Task: estimate the r2SCAN meta-GGA result for hexagonal Zr₆Re₆AlSi₅ (P6̄2c).
Answer: formation energy from the elements -0.8 eV atom⁻¹

Q: What does r2SCAN meta-GGA give for rhombohedral Ca₄Bi₂O₉ (R3̄c)?
A: The formation energy from the elements is -2.2 eV atom⁻¹.

Task: estimate the r2SCAN meta-GGA result for hexagonal Ta₃GeC₂ (P6₃/mmc).
Answer: formation energy from the elements -0.6 eV atom⁻¹

Q: What does r2SCAN meta-GGA give for cubic Sc₆In₂N (Fm3̄m)?
A: The formation energy from the elements is -0.8 eV atom⁻¹.

Q: What does r2SCAN meta-GGA give for tetragonal Ba₃O₂Te (I4/mmm)?
A: The formation energy from the elements is -2.6 eV atom⁻¹.

Q: What does r2SCAN meta-GGA give for monoclinic Ta₂N₃F (P2₁)?
A: The formation energy from the elements is -1.7 eV atom⁻¹.

Q: What does r2SCAN meta-GGA give for Ba3TiO5 (I4/mcm)?
A: The formation energy from the elements is -3.2 eV atom⁻¹.

Task: estimate the r2SCAN meta-GGA result for rhombohedral yttrium monoxide (YO) (R3̄m).
Answer: formation energy from the elements -3.1 eV atom⁻¹

Q: What does r2SCAN meta-GGA give for orthorhombic ZnMnO₂ (Pmc2₁)?
A: The formation energy from the elements is -1.8 eV atom⁻¹.

Q: What does r2SCAN meta-GGA give for rhombohedral ZrB₃ (R3̄m)?
A: The formation energy from the elements is -0.4 eV atom⁻¹.

Task: estimate the DFT-LDA result for orthorhombic HoCoNi₂B₂ (Cmmm).
Answer: formation energy from the elements -0.6 eV atom⁻¹

Task: estimate the r2SCAN meta-GGA result for tetragonal HfTa₂ (I4/mmm).
Answer: formation energy from the elements 0.1 eV atom⁻¹

Task: estimate the r2SCAN meta-GGA result for tetragonal Na₃CuTa₄O₁₂ (P4₂/nmc).
Answer: formation energy from the elements -2.7 eV atom⁻¹

Q: What does r2SCAN meta-GGA give for hexagonal Ti₂Ta₂AlC₃ (P6₃/mmc)?
A: The formation energy from the elements is -0.8 eV atom⁻¹.

Task: estimate the r2SCAN meta-GGA result for cubic Hf₂ReZn (Fm3̄m).
Answer: formation energy from the elements -0.3 eV atom⁻¹

Q: What does r2SCAN meta-GGA give for Zr4W2GaB10 (P-6m2)?
A: The formation energy from the elements is -0.8 eV atom⁻¹.